{"compound": "GeSi9C2", "space_group": "P3m1, #156", "system": "ε_biax = +1.5% in the (0001) plane", "method": "PBE", "volume [Å³/atom]": 18.0}